Formula; System; Functional; Remark; Result
Th diffusion along the coincidence interface of Ir(111) with N-terminated WC-type TaN(0001); matched at 16:13 surface cells, rotated by 13.9°, TaN strained by 2.7% and 2.7%; DFT-r2SCAN; "this method missed its lab check; an idealized interface"; ΔE_seg (reference: most stable solute site in bulk Ir, negative = segregation favored) -5.76 eV
interstitial C at the asymmetric 35.4° grain boundary (1 -4 1)/(-11 -4 5) (Σ27) in fcc Ir; site ranked 105 of 148 from the most stable by a learned potential, 1.06 solute atoms per nm²; RPBE; not checked against measurements; solute segregation energy with respect to the most stable solute site in bulk Ir (negative for attraction) -0.50 eV